Within PBEsol on HSE06 geometries, the Mo-N pair (Mo_In–N_O) in bixbyite indium(III) oxide (#206) (charge +1, spin 1/2, on the In site with 6 O at a mean 2.19 Å, about C1 symmetry, nucleus: In with 6 O at 2.17 to 2.25 Å, 3.44 Å from the atom with the most spin) (remark: not a gapped ground state in this method) is found to have a quadrupole coupling eQVzz/h of ¹¹⁵In of 168 MHz and a net spin on the atom (in its Voronoi cell) of 0.003 electrons.